{"compound": "Hf3Zr5N8", "space_group": "P-6m2", "system": "P-6m2 order with 12% unlike pairs", "method": "optB88-vdW", "density of states within about 0.4 eV of the Fermi level [states/eV per atom]": 0.263}
{"compound": "Zr2FeSe2S2", "space_group": "Cm", "system": "+0.5% biaxial strain in the (001) plane", "method": "LDA", "largest spin moment on one atom [μB]": 2.421}
{"compound": "Sn3Si2C3", "space_group": "Amm2, no. 38", "system": "under 9 GPa", "method": "PBE", "density of states within about 0.2 eV of the Fermi level [states/eV per atom]": 0.383}
{"compound": "InTaS2", "space_group": "P-6m2, no. 187", "system": "uniaxial strain ∥ [1-100]: +1%", "method": "PBEsol", "lattice constant a [Å]": 3.296, "lattice constant c [Å]": 8.697, "density [g/cm³]": 7.348, "mean distance to the nearest neighbour [Å]": 2.537, "shortest distance from In to its first shell of neighbours [Å]": 2.792, "longest distance from In to its first shell of neighbours [Å]": 2.792}